Calculated properties

r2SCAN gives a Si dangling bond (backed by two Si and one Ge, a model of the Pb1 centre) near the interface of SiO2 on Si0.75Ge0.25(001) strained to Si (1.0 Å into the Si0.75Ge0.25 from interface 1, total charge -1, reaction: Si-H → bare Si + H in a nearby bond) (remark: one path at one site in one model; the products have a lower arrangement; the same calculation in HSE06 missed its lab check) an energy of the final state relative to the neutral passivated site alone and an electron at the conduction edge of Si0.75Ge0.25 of 2.46 eV.